1. hydrogenated amorphous silicon-carbon alloy (a-SiC:H) with 42 at.% H (model composition Si$_{40}$C$_{44}$H$_{60}$), one Xe atom, energetically preferred site in one glass model, centered 2.2 Å from the nearest atom of the unperturbed network, closest approach Xe–H at 2.53 Å, guest at rest: r2SCAN+rVV10 (remark: the glass is a bond-switching model) Bader charge of Xe 0.04 e, largest displacement of an atom of the glass 0.34 Å, strain energy of the glass 0.23 eV